{"formula": "K2ZnO2", "sg": "I4/mmm, #139", "xc": "SevenNet-0 (machine-learned potential)", "bulk modulus [GPa]": 28}
{"formula": "Zn3HgS3Se", "sg": "Amm2, #38", "xc": "MACE-MPA-0 (machine-learned potential)", "shear modulus (Hill average) [GPa]": 25.15, "Young's modulus (Hill average) [GPa]": 66.41, "highest zone-centre vibration of the computed cell [cm⁻¹]": 301.5, "Poisson's ratio (Hill average)": 0.320, "longitudinal speed of sound in a polycrystal [km/s]": 4.266, "transverse speed of sound in a polycrystal [km/s]": 2.195}
{"formula": "NaAu2Cl3", "sg": "I4/mmm, #139", "xc": "PET-OMat-S (machine-learned potential)", "remark": "doubtful: it relaxed to a cell whose proportions differ from the given one's by over 8%; without LO-TO splitting", "highest zone-center phonon frequency [cm-1]": 328}
{"formula": "NaRhSSe", "sg": "R3m, #160", "xc": "PBEsol", "hole mass (harmonic mean over directions) [m_e]": 1.511, "shear modulus (Hill average) [GPa]": 23.30, "Young's modulus (Hill average) [GPa]": 62.25, "elastic constant C11 [GPa]": 128.9, "elastic constant C12 [GPa]": 48.67}